| Crystal | Space group | Case | Theory | Remark | Result |
|---|---|---|---|---|---|
| Sr5Zn6 | C2/m | - | N12 | - | density of states within about 0.4 eV of the Fermi level 0.817 states/eV per atom |
| NbSe2 (niobium diselenide) | P63/mmc | Nb-site In (site 2 of 2), 1 of 12 replaced | GFN1-xTB (tight binding) | doubtful: it relaxed to a cell whose proportions differ from the given one's by over 8% | density of states within about 0.4 eV of the Fermi level 1.022 states/eV per atom |
| Hf5Te4 | I4/m | Hf-site Ca (13-fold site), 1 of 15 replaced | r²SCAN+rVV10 | - | density of states within about 0.4 eV of the Fermi level 0.589 states/eV per atom |
| ScPdNi4 | F-43m | Sc-site Y, 1 of 4 replaced | LDA | - | density of states within about 0.4 eV of the Fermi level 1.322 states/eV per atom |
| NiAs-type PtSn | - | Sn-site Co, 1 of 16 replaced | MS0 | - | density of states within about 0.4 eV of the Fermi level 0.387 states/eV per atom; spin polarisation near the Fermi level -9.54 %; net spin moment of the cell 2.512 μB; largest spin moment on one atom 2.343 μB |
| Pt2Pd2SiGe | P4mm | - | r2SCAN | - | density of states within about 0.4 eV of the Fermi level 0.201 states/eV per atom |
| RuSnPb7 | P-6 | - | HISS | - | density of states within about 0.4 eV of the Fermi level 0.381 states/eV per atom |
| Ti3Zn2O | P4132 | Zn-site Ga, 1 of 8 replaced | HSE06 | - | density of states within about 0.4 eV of the Fermi level 0.598 states/eV per atom |
| YZnSn | P63/mmc | Cd substituting for Sn, 1 in 12 | LDA | - | density of states within about 0.4 eV of the Fermi level 0.243 states/eV per atom |
| SrRh6Sb3As | P-6m2 | Rh-site Ru (11-fold site), 1 of 18 replaced | HSE06 | - | density of states within about 0.4 eV of the Fermi level 0.348 states/eV per atom |
| Co5Ga6 | C2/m | neutral Co-on-Ga antisite (12-fold site), 33-atom cell | r2SCAN | - | density of states within about 0.4 eV of the Fermi level 0.478 states/eV per atom; spin polarisation near the Fermi level -7.06 %; net spin moment of the cell 4.664 μB; largest spin moment on one atom 2.036 μB |
| AgInSeTe | R3m | Te-site I, 1 of 7 replaced | BEEF-vdW | - | density of states within about 0.4 eV of the Fermi level 0.235 states/eV per atom |
| A15 Mo3Al | - | Mo-site Fe, 8.33% Fe doping | r2SCAN | - | density of states within about 0.4 eV of the Fermi level 0.536 states/eV per atom |
| Au2Ag | Pnma | - | PBEsol | - | density of states within about 0.4 eV of the Fermi level 0.273 states/eV per atom |
| V2Pt3 | I4/mmm | neutral B interstitial, supercell size: 25 atoms | HSE12s | - | density of states within about 0.4 eV of the Fermi level 0.530 states/eV per atom |
| TiPt4Se5Te5 | P3m1 | - | LDA | - | density of states within about 0.4 eV of the Fermi level 0.432 states/eV per atom; largest spin moment on one atom 0.001 μB |
| CrWCN | P3m1 | N-site P, 1 of 9 replaced | r2SCAN | - | density of states within about 0.4 eV of the Fermi level 0.498 states/eV per atom |
| Hf5Ti3C8 | Cm | C-site B (site 4 of 8), 1 of 24 replaced | HSE06 | - | density of states within about 0.4 eV of the Fermi level 0.124 states/eV per atom |
| BaAu3Si | P21/m | Sn substituting for Si, 1 in 6 | PBEsol | - | density of states within about 0.4 eV of the Fermi level 0.370 states/eV per atom |
| Ga2Al | P4/mmm | Ga-site Ge, 1 of 36 replaced | PBEsol | - | density of states within about 0.4 eV of the Fermi level 0.393 states/eV per atom |
| CaY2In9 | P4/mmm | In-site Ag (site 1 of 4), 1 of 18 replaced | r2SCAN | - | density of states within about 0.4 eV of the Fermi level 0.395 states/eV per atom |
| Ru3IrCu2Al6 | P4mm | neutral Ru vacancy (site 3 of 3), 48-atom cell | r2SCAN | - | density of states within about 0.4 eV of the Fermi level 0.380 states/eV per atom |
| Ti4AlGeC2 | P-6m2 | - | PBEsol | - | density of states within about 0.4 eV of the Fermi level 0.394 states/eV per atom |
| Sc7TaPt2Pd4Zn2 | Cm | middle pair | HSE06 | - | density of states within about 0.4 eV of the Fermi level 0.522 states/eV per atom |
| WRh3 | P63/mmc | W-site Sn, 1 of 6 replaced | vdW-DF-cx | - | density of states within about 0.4 eV of the Fermi level 0.720 states/eV per atom |
| WMoCu2Al8 | P312 | Al-site Zn (next to 6 Al, 3 Cu and 3 W), 1 of 24 replaced | HSEsol | - | density of states within about 0.4 eV of the Fermi level 0.393 states/eV per atom |
| KFeF3 | Pm-3m | Sr substituting for K, 1 in 8 | PBEsol | - | density of states within about 0.4 eV of the Fermi level 0.649 states/eV per atom; spin polarisation near the Fermi level -99.97 %; net spin moment of the cell 31 μB; largest spin moment on one atom 3.415 μB |
| NbMoSe4 | R3m | neutral Nb interstitial, supercell size: 24 atoms | GFN1-xTB (tight binding) | doubtful: it relaxed to a cell whose proportions differ from the given one's by over 8% | density of states within about 0.4 eV of the Fermi level 0.670 states/eV per atom |
| CsUZrTe5 | Pmma | neutral Cs-site vacancy, supercell size: 32 atoms | r2SCAN | - | density of states within about 0.4 eV of the Fermi level 0.584 states/eV per atom; spin polarisation near the Fermi level 49.81 %; net spin moment of the cell 9.123 μB; largest spin moment on one atom 2.324 μB |
| CoAu2In2 | P3m1 | Au-site Cu (11-fold site), 1 of 12 replaced | HSE06 | - | density of states within about 0.4 eV of the Fermi level 0.239 states/eV per atom; spin polarisation near the Fermi level -17.01 %; net spin moment of the cell 11.73 μB; largest spin moment on one atom 2.047 μB |
| TiAl3 (titanium trialuminide) | I4/mmm | Al-site In (site 3 of 5), 4.17% In doping | HISS | - | density of states within about 0.4 eV of the Fermi level 0.274 states/eV per atom |
| Nb2Mo2C3 | C2/m | - | r²SCAN+SOC | - | density of states within about 0.4 eV of the Fermi level 0.407 states/eV per atom |